DFT results

Formula  Symmetry  Case  Method  Third-order anharmonic force in classically sampled thermal configurations as a percent of the harmonic force  Percent of heat-carrying phonon scattering due to four-phonon processes  Percentage of lattice thermal conductivity from wave-like tunnelling
BiTeO₄  C2, No. 5  calculated at 300 K  DFT (r2SCAN)  13  16  43